Calculated properties

We ran LAK on r2SCAN geometries on heavily doped InGaZnO4 (R3m) in which 3.1×10²¹ tantalum atoms per cm³ replace 25% of the zinc atoms (Ga and Zn on separate crystal planes, periodically arranged neutral dopants, cell fixed to the undoped r2SCAN one, site point group m, spin-orbit interaction omitted) (remark: not checked against measurements; another form is close in energy, and other methods may prefer it; the valence band edge is ill-defined) and found that its mean energy of the second-lowest majority-spin Ta d level in the conduction band (above the valence band edge) is 4.41 eV, its bottom of the second-lowest majority-spin Ta d level in the conduction band (above the valence band edge) is 3.94 eV, its top of the second-lowest majority-spin Ta d level in the conduction band (above the valence band edge) is 4.78 eV, its filling of the second-lowest majority-spin Ta d level in the conduction band is 22 % and its share on Ta of the second-lowest majority-spin Ta d level in the conduction band is 53 %. When β-phase Ga2O3 (C2/m) doped on Ga sites to Ta/(Ta + Ga) = 2.5 at.% (9.5×10²⁰ Ta atoms/cm³) (neutral dopant in a periodic supercell, site coordinated by 6 O, undoped r2SCAN lattice parameters, without SOC) is calculated with TASK on r2SCAN geometries (remark: not checked against measurements), the mean energy of the second-lowest majority-spin Ta d level in the conduction band (above the valence band edge) is 5.20 eV, the bottom of the second-lowest majority-spin Ta d level in the conduction band (above the valence band edge) is 5.18 eV, the top of the second-lowest majority-spin Ta d level in the conduction band (above the valence band edge) is 5.21 eV, the filling of the second-lowest majority-spin Ta d level in the conduction band is 0.0 % and the share on Ta of the second-lowest majority-spin Ta d level in the conduction band is 77 %.